Q: What does r2SCAN+rVV10 give for a gain peak (mostly the C-H stretch of CH3 bonded to C; the higher in wavenumber of 2 such) in the infrared difference spectrum (after less before, reacting groups only, field normal to the surface, 20 cm-1 line width) of the step SiH3(NiPr2) → SiH3* + NiPr2* on pristine Ru(0001) slab (1.0 nm² cell) (remark: not checked against measurements; the product may have lower forms)?
A: The integrated absorption intensity A gained per cell, as for one IR line of equal height is 33 km/mol.

Q: What does r2SCAN+rVV10 give for a gain peak (mostly the Si-H stretch of SiH bonded to Si) in the infrared difference spectrum (after less before, reacting groups only, field normal to the surface, 20 cm-1 line width) of the step SiH2CH3* → SiH* + CH4(g) (at two bonded surface atoms (Si-SiH2CH3 and Si-H)) on otherwise H-terminated Si(110) (1.3 nm² cell) (remark: not checked against measurements; the product may have lower forms)?
A: The integrated absorption intensity A gained per cell, as for one IR line of equal height is 7.5 km/mol.